Simulation summary

When Cd2Zn4S5Te (P3) (-1.5% biaxial strain in the (0001) plane) is calculated with DFT-r2SCAN, the hole effective mass mh* harmonically averaged over directions is 0.416 m_e, the strain energy Es is 4.462 meV per atom and the average in-plane stress (σxx + σyy)/2 (tensile > 0) is -1.996 GPa.
When NiAs-type barium monoxide (biaxially strained by -3% in the (10-10) plane, cell otherwise fixed) is calculated with DFT (LDA) (remark: doubtful), the hole effective mass mh* harmonically averaged over directions is 0.818 m_e.
When Ga3Al5PAs7 (Pm, #6) (under uniaxial strain of +0.8% in the [001] direction) is calculated with DFT-PBEsol, the hole effective mass mh* harmonically averaged over directions is 0.189 m_e, the strain energy Es is 0.531 meV per atom and the uniaxial stress σ (positive in tension) is 0.991 GPa.
When C4H16Cl6N2Pt (Immm, #71) is calculated with rVV10 (remark: doubtful), the hole effective mass mh* harmonically averaged over directions is 4.741 m_e.
We ran LAK on Y3InS6 (Cmc2_1, #36) (uniaxial [100] strain of -2.25%, laterally clamped) (remark: doubtful) and found that its hole effective mass mh* harmonically averaged over directions is 0.663 m_e.
We ran rVV10 on C5H4N2O3Se2 (P-1, #2) (remark: doubtful) and found that its hole effective mass mh* harmonically averaged over directions is 2.358 m_e.
We ran OFR2 on ordered InBr0.8I0.2 (C2/m, #12) (remark: doubtful) and found that its hole effective mass mh* harmonically averaged over directions is 0.315 m_e.
When SnGeSSe (Pm, #6) ([100], [001] shear strain component = +0.75%) is calculated with rev-vdW-DF2, the hole effective mass mh* harmonically averaged over directions is 0.279 m_e, the strain energy Es is 0.077 meV per atom and the shear stress is 0.130 GPa.
We ran DFT-r2SCAN on Ca8Bi3PO2 (Amm2, #38) and found that its hole effective mass mh* harmonically averaged over directions is 0.272 m_e.
We ran r2SCAN-L on La2AgAuO4 (P-1) (-1% uniaxial strain along [010]) (remark: doubtful) and found that its hole effective mass mh* harmonically averaged over directions is 0.904 m_e.
We ran DFT-r2SCAN on SrCaNI (P6_3mc, #186) (remark: doubtful) and found that its hole effective mass mh* harmonically averaged over directions is 5.462 m_e.
When C6H5BrN2 (P-1, #2) (under an applied pressure of 1 GPa) is calculated with HISS+SOC (remark: doubtful), the hole effective mass mh* harmonically averaged over directions is 4.504 m_e.
When MgLu2O4 (Cmce, #64) is calculated with DFT-PBEsol (remark: doubtful), the hole effective mass mh* harmonically averaged over directions is 2.162 m_e.
We ran DFT-r2SCAN on MgZnC (P4222) and found that its hole effective mass mh* harmonically averaged over directions is 0.211 m_e, its median energy of optical excitations is 4.550 eV and its ΔE relative to the F-43m configuration is 87.00 meV per atom.
We ran MGGAC on KCu2PSe4 (I222, #23) and found that its hole effective mass mh* harmonically averaged over directions is 0.621 m_e.
When ordered Mg0.5Cd0.5Se (Amm2, #38) is calculated with DFT-PBEsol, the hole effective mass mh* harmonically averaged over directions is 0.622 m_e, the shear modulus (VRH average) is 9.97 GPa, the E_Hill is 26.45 GPa, the VRH Poisson's ratio is 0.326 and the vL (polycrystal) is 2.982 km s⁻¹.